the Al0.3125Ga0.6875As/Al0.25Ga0.75As0.375P0.625 heterojunction, coherently strained to (001)-oriented GaAs was studied in HSE06 with spin–orbit coupling, where its CBM of Al0.25Ga0.75As0.375P0.625 relative to Al0.3125Ga0.6875As equals -0.0815 eV, its VBM of Al0.3125Ga0.6875As relative to Al0.25Ga0.75As0.375P0.625 equals 0.140 eV, its calculated band gap E_g of Al0.3125Ga0.6875As equals 1.72 eV and its calculated band gap E_g of Al0.25Ga0.75As0.375P0.625 equals 1.78 eV.